Task: estimate the r2SCAN result for Cu1 Pd1 Rh2 Sc4 (R-3m).
Answer: abs. cross section per particle volume (small sphere in water, 400–700 nm) 25 μm²/μm³ and abs. cross section per particle volume (small sphere in water, 700–1350 nm) 7.3 μm²/μm³

Q: What does r2SCAN give for B2 La3 N3 (P2/m)?
A: The abs. cross section per particle volume (small sphere in water, 400–700 nm) is 19 μm²/μm³ and the abs. cross section per particle volume (small sphere in water, 700–1350 nm) is 11 μm²/μm³.

Q: What does r2SCAN give for LaMg2GaGe (I4mm)?
A: The abs. cross section per particle volume (small sphere in water, 400–700 nm) is 15 μm²/μm³ and the abs. cross section per particle volume (small sphere in water, 700–1350 nm) is 6.6 μm²/μm³.

Q: What does r2SCAN give for Rh3 Sc1 Sn2 (P-3m1)?
A: The abs. cross section per particle volume (small sphere in water, 400–700 nm) is 13 μm²/μm³ and the abs. cross section per particle volume (small sphere in water, 700–1350 nm) is 8.3 μm²/μm³.

Task: estimate the r2SCAN result for Ni1 Sn2 (Fm-3m).
Answer: abs. cross section per particle volume (small sphere in water, 400–700 nm) 13 μm²/μm³ and abs. cross section per particle volume (small sphere in water, 700–1350 nm) 5.0 μm²/μm³

Task: estimate the r2SCAN result for Co1 Ga1 Th1 (P-62m).
Answer: abs. cross section per particle volume (small sphere in water, 400–700 nm) 11 μm²/μm³ and abs. cross section per particle volume (small sphere in water, 700–1350 nm) 4.2 μm²/μm³

Q: What does r²SCAN+rVV10 give for InSn2Se4 (I-42d)?
A: The abs. cross section per particle volume (small sphere in water, 400–700 nm) is 10 μm²/μm³ and the abs. cross section per particle volume (small sphere in water, 700–1350 nm) is 2.9 μm²/μm³.

Task: estimate the r2SCAN result for Au1 Cu1 P1 Sr1 (P4/nmm).
Answer: abs. cross section per particle volume (small sphere in water, 400–700 nm) 26 μm²/μm³ and abs. cross section per particle volume (small sphere in water, 700–1350 nm) 8.6 μm²/μm³